First-principles data

compound & space group & theory & ΔE_f [eV per atom] \\
\hline
MoAu2 & Fd-3m & PBEsol & 0.68 \\
YAlSi & P-62m & PBEsol & -0.63 \\
AuBi₂O₆Ru & R3 & SevenNet-l3i5 (machine-learned potential) & -0.80 \\
Al₂CaPt₃ & P6/mmm & PET-OMat-S (machine-learned potential) & -1.04 \\
Au₂BaSc & P4/mmm & LAK & -0.70 \\
IrRuW₂ & I4/mmm & SevenNet-l3i5 (machine-learned potential) & -0.14 \\
Cs2Ca2AsSb & P4mm & mBEEF & -0.94 \\
GeSc₂Se & R-3m & HSE06 & -1.41 \\
Ag2Au2SnPbO4 & C2 & MACE-MPA-0 (machine-learned potential) & -0.64 \\
InNi₆Sc₃Zn₂ & Immm & PBEsol & -0.43 \\
GaAl2PAs2 & I-4m2 & PET-MAD-S 1.6 (machine-learned potential) & -0.59 \\
AlMgSeTe₃Tl & P1 & HSE06 & -0.62 \\
Hf2TiNbN4 & P2/m & MACE-MPA-0 (machine-learned potential) & -1.60 \\
Al₃InLa₃Mg₂Y₃ & Imm2 & r2SCAN & -0.38 \\
Hf₄Se₃Te & I4mm & r2SCAN+D3(BJ) & -1.11 \\
HgMg₂S₄Zn & P3m1 & r2SCAN & -1.12 \\